formula; system; theory; remark; length of the newly formed Br-Hf bond in the product [Å]
fluorinated (-111) surface of monoclinic HfO2 with 18.3 F atoms per nm²; ligand transfer F* + SiBr4 → Br* + SiFBr3, which hands Br to a top Hf atom (originally bonded to 5 F and 3 O), lateral cell area of 1.31 nm²; r²SCAN+rVV10; "the product has a lower form; the starting site has a lower form; the surface is metastable, as it has a lower form"; 2.57